## a-Ga-Zn-O (cation ratio Ga:Zn = 1:5), Zn atom (with a share of the trapped electrons; neighbours O at 1.94, 2.10 and 2.13 Å; nearest metal Zn at 2.38 Å; 1.65 Å from the defect) at an O vacancy (charge 0; the missing O was bonded to 4 Zn; nearest metals Zn at 1.6 Å, Zn at 1.7 Å, Zn at 1.9 Å, Zn at 2.4 Å and Zn at 3.1 Å)
LAK on r²SCAN geometries results
remark: such values missed their lab check; a learned potential made the glass
⁶⁷Zn quadrupole coupling constant (C_Q): -25.1 MHz
EFG asymmetry parameter η: 0.70

## amorphous In-Zn oxide (In:Zn = 1:2), Zn atom (bonded to 5 O; to 4 O without the defect; 3.41 Å from the defect) at an O vacancy holding one H (charge +1; as H on metal; the missing O was bonded to 2 In and 2 Zn; nearest metals Zn at 1.9 Å, In at 2.1 Å, In at 2.2 Å, Zn at 2.7 Å and Zn at 3.4 Å)
LAK on r²SCAN geometries results
remark: such values missed their lab check; a learned potential made the glass; includes a lasting rearrangement of the glass
⁶⁷Zn quadrupole coupling constant (C_Q): 32.2 MHz

## a-Ga-Zn-O (cation ratio Ga:Zn = 1:2), Zn atom (bonded to 4 O; 3.88 Å from the defect) at an O vacancy with one H 4.0 Å away (charge -1; as H on metal; the missing O was bonded to 1 Ga and 2 Zn; the metals nearest to the vacant site are Zn at 1.4 Å, Zn at 1.7 Å, Ga at 2.1 Å, Ga at 3.1 Å and Zn at 3.2 Å)
LAK on r²SCAN geometries results
remark: such values missed their lab check; a learned potential made the glass; metals trap two of the electrons, and in HSE06 such forms are almost never as stable as charge +1
⁶⁷Zn quadrupole coupling constant (C_Q): -18.3 MHz

## a-In-Zn-O (cation ratio In:Zn = 2:1), Zn atom (bonded to 4 O; 3.68 Å from the defect) at an O vacancy (charge 0; the missing O was bonded to 4 In; nearest metals In at 1.7 Å, In at 2.4 Å, In at 2.5 Å, In at 2.8 Å and Zn at 3.7 Å)
HSE06 on r²SCAN geometries results
remark: such values missed their lab check; a learned potential made the glass; includes a lasting rearrangement of the glass; the sign means little, as η is near 1
⁶⁷Zn quadrupole coupling constant (C_Q): -15.8 MHz

## a-Ga-Zn-O (cation ratio Ga:Zn = 1:1), Zn atom (bonded to 4 O; 3.65 Å from the defect) at interstitial H (charge -1; as a hydroxyl; nearest metals Ga at 2.5 Å, Ga at 2.6 Å, Zn at 2.6 Å, Zn at 2.9 Å and Zn at 3.4 Å)
LAK on r²SCAN geometries results
remark: such values missed their lab check; a learned potential made the glass; metals trap two of the electrons; includes a lasting rearrangement of the glass
⁶⁷Zn quadrupole coupling constant (C_Q): -22.9 MHz

## amorphous 3:1:2 indium-gallium-zinc oxide, Zn atom (bonded to 4 O; 2.91 Å from the defect) at interstitial H (charge -1; as a hydroxyl; nearest metals Zn at 2.6 Å, In at 2.8 Å, Ga at 2.8 Å, In at 2.8 Å and Zn at 2.9 Å)
HSE06 on r²SCAN geometries results
remark: such values missed their lab check; a learned potential made the glass; it may ionize in a larger cell; metals trap two of the electrons, and in HSE06 such forms are almost never as stable as charge +1
⁶⁷Zn quadrupole coupling constant (C_Q): -15.6 MHz

## a-In-Zn-O (cation ratio In:Zn = 1:5), Zn atom (bonded to 4 O; 2.88 Å from the defect) at an O vacancy holding two H (charge +2; as one H on metal and a hydroxyl; the missing O was bonded to 2 In and 2 Zn; nearest metals Zn at 1.9 Å, Zn at 1.9 Å, In at 2.6 Å, In at 2.9 Å and Zn at 3.3 Å)
LAK on r²SCAN geometries results
remark: such values missed their lab check; a learned potential made the glass
⁶⁷Zn quadrupole coupling constant (C_Q): 24.0 MHz

## amorphous In-Zn oxide (In:Zn = 1:3), Zn atom (bonded to 4 O; 3.74 Å from the defect) at interstitial H (charge +1; as a hydroxyl; nearest metals Zn at 2.3 Å, Zn at 2.5 Å, Zn at 2.5 Å, Zn at 2.5 Å and In at 2.6 Å)
LAK on r²SCAN geometries results
remark: such values missed their lab check; a learned potential made the glass
⁶⁷Zn quadrupole coupling constant (C_Q): 13.8 MHz

## a-Ga-Zn-O (cation ratio Ga:Zn = 2:1), Zn atom (bonded to 3 O and 1 H; to 4 O without the defect; 1.92 Å from the defect) at an O vacancy holding one H (charge +1; as H on metal; the missing O was bonded to 2 Ga and 1 Zn; nearest metals Ga at 1.9 Å, Zn at 2.0 Å, Ga at 2.5 Å, Ga at 2.5 Å and Zn at 3.5 Å)
LAK on r²SCAN geometries results
remark: such values missed their lab check; a learned potential made the glass; includes a lasting rearrangement of the glass
⁶⁷Zn quadrupole coupling constant (C_Q): 42.2 MHz

## amorphous In-Ga-Zn oxide (In:Ga:Zn = 1:1:4), Zn atom (bonded to 5 O at 1.93 to 2.40 Å), defect-free, quenched sample 5
r²SCAN results
remark: such values missed their lab check; a learned potential made the glass; the sign means little, as η is near 1
⁶⁷Zn quadrupole coupling constant (C_Q): 20.7 MHz
EFG asymmetry parameter η: 0.96

## amorphous In-Ga-Zn oxide (In:Ga:Zn = 1:1:2), Zn atom (bonded to 4 O; 3.90 Å from the defect) at an O vacancy holding one H (charge -1; as H on metal; the missing O was bonded to 1 Ga and 2 Zn; nearest metals Zn at 1.6 Å, Ga at 1.7 Å, Zn at 2.1 Å, Zn at 3.2 Å and Ga at 3.3 Å)
r²SCAN results
remark: such values missed their lab check; a learned potential made the glass; it may ionize in a larger cell; metals trap two of the electrons, and in HSE06 such forms are almost never as stable as charge +1
⁶⁷Zn quadrupole coupling constant (C_Q): -30.4 MHz
EFG asymmetry parameter η: 0.52

## a-In-Zn-O (cation ratio In:Zn = 1:1), Zn atom (bonded to 4 O; 3.91 Å from the defect) at an O vacancy (charge 0; the missing O was bonded to 1 In and 2 Zn; nearest metals Zn at 1.4 Å, Zn at 1.7 Å, In at 1.9 Å, Zn at 3.4 Å and Zn at 3.5 Å)
LAK on r²SCAN geometries results
remark: such values missed their lab check; a learned potential made the glass
⁶⁷Zn quadrupole coupling constant (C_Q): 23.1 MHz

## amorphous In-Ga-Zn oxide (In:Ga:Zn = 2:1:3), Zn atom (with a share of the trapped electrons; neighbours O at 2.00, 2.02 and 2.03 Å; nearest metal In at 2.58 Å; 2.36 Å from the defect) at interstitial H (charge -1; as a hydroxyl; nearest metals Zn at 2.4 Å, Ga at 2.4 Å, Zn at 2.4 Å, Zn at 2.7 Å and Ga at 3.1 Å)
r²SCAN results
remark: such values missed their lab check; a learned potential made the glass; it may ionize in a larger cell; metals trap two of the electrons, and in HSE06 such forms are almost never as stable as charge +1
⁶⁷Zn quadrupole coupling constant (C_Q): 30.6 MHz
EFG asymmetry parameter η: 0.10

## amorphous 1:4:1 indium-gallium-zinc oxide, Zn atom (bonded to 5 O; 2.56 Å from the defect) at an O vacancy holding two H (charge +2; as one H on metal and a hydroxyl; the missing O was bonded to 3 Ga and 1 Zn; nearest metals Ga at 1.8 Å, Ga at 2.0 Å, Ga at 2.4 Å, Zn at 2.7 Å and Ga at 3.5 Å)
LAK on r²SCAN geometries results
remark: such values missed their lab check; a learned potential made the glass; the sign means little, as η is near 1
⁶⁷Zn quadrupole coupling constant (C_Q): 20.2 MHz

## amorphous 2:1:2 indium-gallium-zinc oxide, Zn atom (bonded to 4 O; 2.39 Å from the defect) at an O vacancy holding two H (charge +2; as one H on metal and a hydroxyl; the missing O was bonded to 1 In, 1 Ga and 1 Zn; nearest metals Ga at 1.7 Å, In at 2.3 Å, Zn at 2.4 Å, In at 3.3 Å and Zn at 3.4 Å)
r²SCAN results
remark: such values missed their lab check; a learned potential made the glass; the sign means little, as η is near 1
⁶⁷Zn quadrupole coupling constant (C_Q): 23.5 MHz
EFG asymmetry parameter η: 0.95

## amorphous 1:3:6 indium-gallium-zinc oxide, Zn atom (neighbours O at 1.96, 1.98, 2.07 and 2.24 Å; H at 1.68 Å; nearest metal Zn at 2.74 Å; 1.68 Å from the defect) at two interstitial H from a split H2 (charge 0; as one H on metal and a hydroxyl; the metals nearest to either H are Zn at 1.7 Å, Zn at 1.8 Å, Ga at 2.3 Å, Zn at 2.5 Å and In at 2.7 Å)
HSE06 on r²SCAN geometries results
remark: such values missed their lab check; a learned potential made the glass
⁶⁷Zn quadrupole coupling constant (C_Q): 12.4 MHz
EFG asymmetry parameter η: 0.82

## amorphous InGaZnO4 generated with a cooling rate of 3 K/ps, Zn atom (neighbours O at 2.02, 2.06, 2.07 and 2.12 Å; H at 1.72 Å; nearest metal Zn at 2.82 Å; 1.72 Å from the defect) at an O vacancy with one H 4.4 Å away (charge +1; as H on metal; the missing O was bonded to 2 Ga and 1 Zn; the metals nearest to the vacant site are Ga at 1.8 Å, Ga at 2.0 Å, Zn at 2.7 Å, Zn at 2.9 Å and Zn at 3.2 Å)
HSE06 on r²SCAN geometries results
remark: such values missed their lab check; a learned potential made the glass
⁶⁷Zn quadrupole coupling constant (C_Q): 17.7 MHz
EFG asymmetry parameter η: 0.25

## amorphous In-Ga-Zn oxide (In:Ga:Zn = 1:2:1), Zn atom (bonded to 5 O at 1.98 to 2.16 Å), defect-free, quenched sample 5
HSE06 on r²SCAN geometries results
remark: such values missed their lab check; a learned potential made the glass
⁶⁷Zn quadrupole coupling constant (C_Q): -13.4 MHz

## amorphous 5:1:6 indium-gallium-zinc oxide, Zn atom (neighbours O at 1.95, 1.97 and 1.98 Å; H at 1.66 Å; nearest metal Zn at 2.92 Å; 1.66 Å from the defect) at an O vacancy holding two H (charge +2; as one H on metal and a hydroxyl; the missing O was bonded to 1 In and 2 Zn; nearest metals Zn at 1.9 Å, Zn at 2.0 Å, In at 2.2 Å, Zn at 2.7 Å and Zn at 3.1 Å)
HSE06 on r²SCAN geometries results
remark: such values missed their lab check; a learned potential made the glass
⁶⁷Zn quadrupole coupling constant (C_Q): 12.1 MHz
EFG asymmetry parameter η: 0.73